First-principles data

LaNi3Ge2 (lanthanum nickel germanide) (space group P63/mmc) by r²SCAN, from the Fermi surface -> mean plasma energy ħω_p 4.65 eV
Li-Sr-Mg compound Li2SrMg2 (space group R-3m) by r²SCAN, from the Fermi surface -> mean plasma energy ħω_p 4.45 eV
Li-Ag compound Li3Ag2 (space group Cmcm) by r²SCAN+rVV10, from the Fermi surface -> mean plasma energy ħω_p 5.83 eV
Rb2Bi2O5 (rubidium bismuth oxide) (space group P4/mmm) by r²SCAN+rVV10, from the Fermi surface -> mean plasma energy ħω_p 4.20 eV
Cu-In compound CuIn4 (space group Im-3m) by r²SCAN+rVV10, from the Fermi surface -> mean plasma energy ħω_p 8.19 eV
W-Al compound WAl4 (space group Cmmm) by r²SCAN, from the Fermi surface -> mean plasma energy ħω_p 5.14 eV
Ba-Pd-Sn compound BaPdSn (space group Pnma) by r²SCAN, from the Fermi surface -> mean plasma energy ħω_p 2.44 eV
Y-Au compound Y5Au2 (space group C2/c) by r²SCAN, from the Fermi surface -> mean plasma energy ħω_p 1.46 eV
Y3InN (yttrium indium nitride) (space group Pm-3m) by r²SCAN, from the Fermi surface -> mean plasma energy ħω_p 3.13 eV
TlPb3Se4 (space group Cmmm) by r²SCAN+rVV10, from the Fermi surface -> mean plasma energy ħω_p 2.98 eV
Zr-Nb-Be compound ZrNbBe2 (space group Amm2) by r²SCAN, from the Fermi surface -> mean plasma energy ħω_p 3.48 eV
Zr4AlC3 (zirconium aluminum carbide) (space group P63/mmc) by r²SCAN, from the Fermi surface -> mean plasma energy ħω_p 3.09 eV
Heusler SnCuRh2 by r²SCAN, from the Fermi surface -> mean plasma energy ħω_p 5.15 eV
Sc-Ni-Ga compound ScNiGa2 (space group Cmcm) by r²SCAN, from the Fermi surface -> mean plasma energy ħω_p 4.13 eV
Au-Al compound AuAl (space group Pnma) by r²SCAN, from the Fermi surface -> mean plasma energy ħω_p 6.62 eV
Mg-Au compound MgAu3 (space group P63/mmc) by r²SCAN, from the Fermi surface -> mean plasma energy ħω_p 7.32 eV
C54 titanium disilicide by r²SCAN, from the Fermi surface -> mean plasma energy ħω_p 5.33 eV [observed: plasma energy 4.2 eV (optical)]
1T-titanium ditelluride by r²SCAN+rVV10, from the Fermi surface -> mean plasma energy ħω_p 2.73 eV
C15 Bi2K by r²SCAN+rVV10, from the Fermi surface -> mean plasma energy ħω_p 6.82 eV
Sr-Ag-Cd compound SrAg4Cd (space group P-6m2) by r²SCAN, from the Fermi surface -> mean plasma energy ħω_p 6.15 eV
Pd3Bi2S2 (palladium bismuth sulfide) (space group I213) by r²SCAN+rVV10, from the Fermi surface -> mean plasma energy ħω_p 3.45 eV
Y4Bi3Te (yttrium bismuth telluride) (space group I4/mmm) by r²SCAN+rVV10, from the Fermi surface -> mean plasma energy ħω_p 3.35 eV
Sr-La-Pb compound SrLaPb6 (space group P4/mmm) by r²SCAN, from the Fermi surface -> mean plasma energy ħω_p 5.76 eV
CuAu3 (space group Pm-3m) by r²SCAN, from the Fermi surface -> mean plasma energy ħω_p 7.85 eV
Y4GeS3 (space group R-3m) by r²SCAN, from the Fermi surface -> mean plasma energy ħω_p 3.55 eV
Hf3SiC (space group Cmcm) by r²SCAN, from the Fermi surface -> mean plasma energy ħω_p 4.04 eV
Li-Ti-Pt compound LiTiPt2 (space group I4/mmm) by r²SCAN, from the Fermi surface -> mean plasma energy ħω_p 4.63 eV
In3Se2S2 (space group R-3m) by r²SCAN, from the Fermi surface -> mean plasma energy ħω_p 3.32 eV
Sr7Bi3O2 (strontium bismuth oxide) (space group I4/mmm) by r²SCAN, from the Fermi surface -> mean plasma energy ħω_p 1.94 eV
Mg3TcN4 (magnesium technetium nitride) (space group Pmn21) by r²SCAN, from the Fermi surface -> mean plasma energy ħω_p 0.47 eV
KBa3Bi4O12 (potassium barium bismuth oxide) (space group Pmm2) by r²SCAN+rVV10, from the Fermi surface -> mean plasma energy ħω_p 3.71 eV
L11 CuNi by r²SCAN, from the Fermi surface -> mean plasma energy ħω_p 5.70 eV